When NiFe [Pm-3m, no. 221] is calculated with PET-OMat-S (machine-learned potential), the energy relative to the CuPt-type phase is 87.57 meV/atom.

When NiCu [Pm-3m, no. 221] is calculated with GGA-PBE (remark: doubtful: it includes the strain energy of another functional's geometry), the energy relative to the CuPt-type phase is 72.70 meV/atom.